Computed values

| formula | space group | theory | theoretical least direct gap [eV] |
|---|---|---|---|
| CF4 | I-43m | HSE06 hybrid DFT | 12.38 |
| (OF3)(PF6) | R3 | HSE06 hybrid DFT | 2.97 |